Computed values

Crystal  Symmetry  Method  Result
Ca3Cu2Hg2P4  P-3m1, trigonal  BEEF-vdW  volume per atom 21.0 Å^3/atom
ordered In0.5Al0.5P0.25Sb0.75  P-4m2, tetragonal  N12  elastic constant C13 40.26 GPa; elastic constant C33 81.76 GPa; elastic constant C44 37.22 GPa; νH 0.269; Vickers hardness predicted by an empirical model 4.436 GPa; longitudinal wave velocity of the polycrystalline aggregate 4.377 km/s
CO2  R-3m, rhombohedral  DD-PBE0  calculated bandgap 12.03 eV
SbS2H  R3m, rhombohedral  DFT (LDA)  formation energy from the elements 0.23 eV per atom